Computed values

PbCa$_{3}$Sr$_{3}$S$_{8}$ [R-3m] | r2SCAN meta-GGA (remark: doubtful) | hole effective mass (harmonic mean over directions) 0.554 m_e
AgTbTe$_{2}$ [P-42$_{1}$m], at 1 GPa | HSEsol | highest spin moment of any atom 6.024 μ_B